## CoSi₂(111) (Si-terminated)/Ru(0001) CSL interface with Mg in place of Co, one solute atom per 0.86 nm², matched at 7:13 surface cells, rotated by 5.2°, Ru strained by 2% and 2%
DFT-PBEsol results
remark: not checked against measurements; an idealized interface, with no sites tried inside the Ru
segregation energy from its most stable form, off the lattice sites beside an empty Co site, in bulk CoSi2 (negative if bound) (most stable site): -2.46 eV

## W replacing Co at the coincident-site interface formed by Si-terminated CoSi₂(111) and N-terminated WC-type TaN(0001), one solute atom per 0.86 nm², matched at 7:12 surface cells, rotated by 10.9°, TaN strained by -2.2% and -2.2%
DFT-r2SCAN results
remark: not checked against measurements; an idealized interface, with no sites tried inside the TaN; a lower structure may exist; the clean interface may be only metastable
segregation energy from its most stable form, off the lattice sites beside an empty Co site, in bulk CoSi2 (negative if bound) (most stable site): -2.53 eV

## Mg-for-Co substitution at the Σ11 (113)[1-10] symmetric tilt grain boundary in cubic fluorite-type CoSi₂, substituting on the most open Co site, one solute atom per 0.94 nm²
DFT-r2SCAN results
remark: not checked against measurements
segregation energy from its most stable form, off the lattice sites beside an empty Co site, in bulk CoSi2 (negative if bound): -1.57 eV